Simulation summary

aqueous conversion of [Ce(C3H3O4)(OH)(H2O)6]²⁺ (square antiprismatic, singlet, ligand bound by 1 carboxyl O, protonated at carboxyl O) to [Ce(C3H3O4)(OH)(H2O)5]²⁺ (pentagonal bipyramidal, singlet, ligand bound by 1 carboxyl O, protonated at carboxyl O), balanced by liquid water; ligand, in any protonation state: malonate by ωB97M-V/SMD//B3LYP-D4 with no outer waters (remark: not checked against measurements) → standard free energy change ΔG° at 25 °C 13.0 kJ mol⁻¹